Compound & Space group & Case & Method & Remark & Impurity–vacancy binding energy (positive if attractive) [eV] \\
\hline
Nb2N & P-31m & Y migration by the vacancy mechanism, on Nb's site, paired with a vacancy of Nb & DFT (r2SCAN) & not checked against measurements & 0.12 \\
NiAl (nickel monoaluminide) & Pm$\bar{3}$m, no. 221 & vacancy-mediated migration of K, substituting for Al, as a complex with a vacant Al site & PBEsol on r2SCAN geometries & not checked against measurements; in the lowest pair an atom of Ni has filled the Al vacancy and left its own site empty & 0.94 \\
IrO$_{2}$ (iridium dioxide) & P4$_{2}$/mnm, no. 136 & vacancy-mediated migration of Sb, substituting for Ir, as a complex with a vacant Ir site & RPBE on r2SCAN geometries & not checked against measurements; a structure wasn't relaxed in its final electronic state & 0.29 \\
Ti$_{3}$SiC$_{2}$ (titanium silicocarbide) & P6$_{3}$/mmc, no. 194 & vacancy-mediated migration of Mn, substituting for Si, as a complex with a vacant Si site & DFT (r2SCAN) & not checked against measurements & -0.04 \\
VN (vanadium mononitride) & P$\bar{6}$m2, no. 187 & vacancy-mediated migration of K, substituting for V, as a complex with a vacant V site & PBEsol on r2SCAN geometries & not checked against measurements; a structure wasn't relaxed in its final electronic state & 1.17 \\
NbC & Fm-3m & Sb migration by the vacancy mechanism, on C's site, paired with a vacancy of C & PBEsol on r2SCAN geometries & not checked against measurements; the ideal crystal is unstable in this method & -0.01 \\
titanium tantalum nitride TiTaN$_{2}$ & I4$_{1}$/amd, no. 141 & vacancy-mediated migration of Ag, alloy with ordered site occupancy, diffusing atom at a N lattice site, forming a pair with a missing N atom & optB86b-vdW on r2SCAN geometries & not checked against measurements & 0.63 \\
TiSi2 & Cmcm & Sb migration by the vacancy mechanism, on Si's site, paired with a vacancy of Si, axes a < c < b & DFT (r2SCAN) & not checked against measurements & 0.77 \\